Calculated properties

crystal, system, method, shortest Ti–O bond length [Å], longest Ti-O bond distance [Å], Ti–C bond length to the adsorbate [Å]
pristine (101) facet of anatase TiO2, "surface Ti atom (bonded to 5 O, and to C of the adsorbate; 0.8 Å below the adsorbate-free surface's top heavy atom) beside intact adsorbed CO, adsorbed at a surface density of 0.86 × 10¹⁴ per cm²", r²SCAN+rVV10, 1.81, 2.04, 2.48